{"formula": "Al₃ZnAg₁₂", "sg": "P4/mmm", "xc": "r²SCAN", "permittivity at 633 nm (ε1)": -16, "permittivity at 633 nm (ε2)": 11}
{"formula": "Ga₂Pt₉Zr", "sg": "P4/mmm", "xc": "r²SCAN", "permittivity at 633 nm (ε1)": 15, "permittivity at 633 nm (ε2)": 31}
{"formula": "Y3Zr2Zn3", "sg": "Immm", "xc": "r²SCAN", "permittivity at 633 nm (ε1)": 2.7, "permittivity at 633 nm (ε2)": 21}
{"formula": "Zr₃GeCN", "sg": "P3̄m1", "xc": "r²SCAN", "permittivity at 633 nm (ε1)": -4.8, "permittivity at 633 nm (ε2)": 21}
{"formula": "La₄SbNSe₂", "sg": "Cmcm", "xc": "r2SCAN+rVV10", "permittivity at 633 nm (ε1)": 6.7, "permittivity at 633 nm (ε2)": 5.2}
{"formula": "Au₄Pd₂Ca₃", "sg": "C2/m", "xc": "r²SCAN", "permittivity at 633 nm (ε1)": -4.0, "permittivity at 633 nm (ε2)": 11}
{"formula": "Ba2GaAl7", "sg": "P-4m2", "xc": "r²SCAN", "permittivity at 633 nm (ε1)": 4.0, "permittivity at 633 nm (ε2)": 33}
{"formula": "Pd₆Ba₅", "sg": "Cmmm", "xc": "r²SCAN", "permittivity at 633 nm (ε1)": 3.0, "permittivity at 633 nm (ε2)": 11}
{"formula": "Al₂Zn₂Sm", "sg": "I4/mmm", "xc": "r²SCAN", "permittivity at 633 nm (ε1)": 0.49, "permittivity at 633 nm (ε2)": 25}
{"formula": "In₉Ir₂Ca", "sg": "P6/mmm", "xc": "r²SCAN", "permittivity at 633 nm (ε1)": -2.6, "permittivity at 633 nm (ε2)": 35}
{"formula": "Sn₄Pd₄Ca₃", "sg": "Immm", "xc": "r²SCAN", "permittivity at 633 nm (ε1)": -6.3, "permittivity at 633 nm (ε2)": 7.9}
{"formula": "SnRh₂Y₅", "sg": "I4/mcm", "xc": "r²SCAN", "permittivity at 633 nm (ε1)": -1.3, "permittivity at 633 nm (ε2)": 18}
{"formula": "AlMoP", "sg": "I4mm", "xc": "r²SCAN", "permittivity at 633 nm (ε1)": 32, "permittivity at 633 nm (ε2)": 13}
{"formula": "NiPrC₂", "sg": "Amm2", "xc": "r²SCAN", "permittivity at 633 nm (ε1)": 4.9, "permittivity at 633 nm (ε2)": 12}
{"formula": "AlTi3N2", "sg": "P63/mmc", "xc": "r²SCAN", "permittivity at 633 nm (ε1)": -2.1, "permittivity at 633 nm (ε2)": 23}
{"formula": "AgCuSe4", "sg": "P2/c", "xc": "r²SCAN", "permittivity at 633 nm (ε1)": 6.8, "permittivity at 633 nm (ε2)": 8.1}